Task: estimate the HSE06 result for L12 TaRh3 (-1.2% [110] uniaxial strain).
Answer: calculated band gap 0.0 eV

Task: estimate the r2SCAN+D3(BJ) result for Hf2ZrSe4Te2 (space group P3m1).
Answer: energy of formation -1.4 eV per atom